Computed values

1. tetragonal CsGa5Te8 (cesium gallium telluride) (I-4m2, tetragonal), temperature: 600, bands: hse06, carriers: holes, doping: 19: phonons at Γ and the response to a field (r2SCAN+rVV10) static permittivity, as AMSET was given it 12.1, polar phonon's effective energy 16 meV
2. triclinic As3 Hg4 P5 (P1, triclinic): phonons at Γ and the response to a field (r2SCAN+rVV10) static permittivity, as AMSET was given it 17.5, polar phonon's effective energy 10 meV
3. Na2In2Bi2Sb5As (P21/m), temperature: 600, bands: hse06, carriers: electrons, doping: 19: phonons at Γ and the response to a field (r2SCAN) static permittivity, as AMSET was given it 18.7, polar phonon's effective energy 12 meV
4. orthorhombic Ag1 B1 Se2 (Pna2_1, orthorhombic), temperature: 900, bands: hse06, carriers: electrons, doping: 19: phonons at Γ and the response to a field (r2SCAN) static permittivity, as AMSET was given it 10.0, polar phonon's effective energy 27 meV
5. trigonal Br9 Cs3 Sb2 (P-3m1, trigonal), temperature: 300, bands: hse06, carriers: holes, doping: 19: phonons at Γ and the response to a field (r2SCAN+rVV10) static permittivity, as AMSET was given it 11.0, polar phonon's effective energy 16 meV
6. monoclinic As3 P1 Sn2 (Cm, monoclinic), temperature: 900, bands: hse06, carriers: holes, doping: 19: phonons at Γ and the response to a field (r2SCAN+rVV10) static permittivity, as AMSET was given it 16.3, polar phonon's effective energy 24 meV
7. tetragonal In2 S2 Se1 (I4_1md, tetragonal): phonons at Γ and the response to a field (r2SCAN+rVV10) static permittivity, as AMSET was given it 7.7, polar phonon's effective energy 24 meV
8. rhombohedral BaThP2 (barium thorium phosphide) (R-3m, rhombohedral), temperature: 600, bands: hse06, carriers: electrons, doping: 19: phonons at Γ and the response to a field (r2SCAN) static permittivity, as AMSET was given it 32.3, polar phonon's effective energy 34 meV
9. Se2S (P2/c), temperature: 600, bands: hse06, carriers: holes, doping: 19: phonons at Γ and the response to a field (r2SCAN+rVV10) static permittivity, as AMSET was given it 7.9, polar phonon's effective energy 17 meV
10. trigonal CaPbSnSe3 (calcium lead tin selenide) (P3m1, trigonal), temperature: 600, bands: hse06, carriers: electrons, doping: 19: phonons at Γ and the response to a field (r2SCAN+rVV10) static permittivity, as AMSET was given it 72.9, polar phonon's effective energy 20 meV
11. Sn5TeS4 (Cmc21), temperature: 600, bands: hse06, carriers: holes, doping: 19: phonons at Γ and the response to a field (r2SCAN+rVV10) static permittivity, as AMSET was given it 28.9, polar phonon's effective energy 27 meV
12. orthorhombic CsNbWTe4 (cesium niobium tungsten telluride) (Pbcm, orthorhombic), temperature: 600, bands: hse06, carriers: holes, doping: 19: phonons at Γ and the response to a field (r2SCAN) static permittivity, as AMSET was given it 12.8, polar phonon's effective energy 10 meV